1. Cs<sub>2</sub>NbI<sub>6</sub> (space group Fm-3m), (110) plane strained biaxially by -2.4%: PET-OMAD-S (machine-learned potential) energy relative to the unstrained cell 4.145 meV/atom, mean in-plane stress, positive in tension -0.690 GPa